## carbon disulfide (CS2) [Pbcn], under an applied pressure of 1.5 GPa
PET-OMAD-S (machine-learned potential) results
remark: doubtful: it includes the strain energy of another functional's geometry
relative enthalpy ΔH vs. the P42/mnm polymorph: -6.74 meV atom⁻¹

## CTe2 [Pbcn], at 2 GPa
DFT (LDA) results
remark: doubtful: it includes the strain energy of another functional's geometry
relative enthalpy ΔH vs. the P42/mnm polymorph: -53.76 meV atom⁻¹